* TiI4(ads) → TiI3(ads) + I(ads) on Si-terminated C54-phase TiSi2(111): r2SCAN+rVV10//rev-vdW-DF2 (remark: the same calculation in rev-vdW-DF2 missed its lab check; the saddle has no imaginary mode on a rigid slab; the saddle is mainly another motion than the bond's breaking) E_a from the adsorbed reactant 0.07 eV, apparent activation barrier, referenced to the gas-phase reactant -1.37 eV
* the reaction SiIOC(CH3)(CHC(CH3)(O))* → acac* + SiI* on Ru/Si-terminated CsCl-type RuSi(110), acac: acetylacetonate: RPBE//rev-vdW-DF2 E_a from the adsorbed reactant 0.73 eV
* *Ti(NH2)F3 → *Ti(NH)F3 + *H on the N/Ti-terminated TiN(100) facet: rev-vdW-DF2 (remark: this method missed its lab check) E_a from the adsorbed reactant 1.38 eV
* reaction Ti(N(CH3)2)2(Cp)* → Ti(N(CH3)2)(Cp)* + N(CH3)2* on Al-terminated γ-TiAl(110): RPBE//rev-vdW-DF2 (remark: may include the slab's own magnetism; the program warned about an electronic state) E_a from the adsorbed reactant 0.39 eV
* reaction RuO(EtCp)* → RuO* + (EtCp)* on Ru(0001): RPBE//rev-vdW-DF2 (remark: DFT didn't follow the whole path) E_a from the adsorbed reactant 1.78 eV
* *CH4 → *CH3 + *H on the Al/Ni-terminated NiAl(110) facet: RPBE//rev-vdW-DF2 E_a from the adsorbed reactant 1.67 eV, apparent activation barrier, referenced to the gas-phase reactant 1.72 eV
* *CH2 → *CH + *H on the Co/Si-terminated CoSi(100) facet: r2SCAN+rVV10//rev-vdW-DF2 (remark: the same calculation in rev-vdW-DF2 missed its lab check; the slab's lower magnetic state isn't used) E_a from the adsorbed reactant 0.60 eV
* *BHN(C(CH3)(NCH3))(CH3) → *BN(C(CH3)(NCH3))(CH3) + *H over Ir(111): rev-vdW-DF2 (remark: this method missed its lab check) E_a from the adsorbed reactant 0.00 eV
* CH3CH2CH* → CH3CH2C* + H* on Rh(211): rev-vdW-DF2 (remark: this method missed its lab check) E_a from the adsorbed reactant 0.20 eV
* MoO2Br2(ads) → MoOBr2(ads) + O(ads) on Mo(110) at a NH precoverage of 7.1 nm⁻², slab cell with a surface area of 1.12 nm²: rev-vdW-DF2 (remark: this method missed its lab check on clean surfaces' barriers; the layer rearranges into a higher form than its reference, and a lower one may exist; the layer has a lower arrangement that the search missed; the search may have missed a lower arrangement of the layer) E_a from the adsorbed reactant 0.44 eV
* the reaction C2H4* → CH2CH* + H* on Cu(111): rev-vdW-DF2 (remark: this method missed its lab check) E_a from the adsorbed reactant 1.40 eV, apparent activation barrier, referenced to the gas-phase reactant 0.98 eV
* the reaction Mo(NH)F5* → Mo(HF)NF4* on Mo/N-terminated β-Mo2N(001): r2SCAN+rVV10//rev-vdW-DF2 (remark: the same calculation in rev-vdW-DF2 missed its lab check; may include the slab's own magnetism; a lower path, on which other bonds change too, may exist) E_a from the adsorbed reactant 1.40 eV